DFT-r2SCAN run on In solute atom at the Σ9 (114) symmetric tilt grain boundary about the [1-10] axis in body-centred cubic Mo, one impurity atom per 0.84 nm² (remark: not checked against measurements) finished: free-surface segregation energy, ΔE_seg^FS, relative to substitutional solute in bulk Mo, with the solute where cleavage leaves it (negative = segregation favored) = -2.51 eV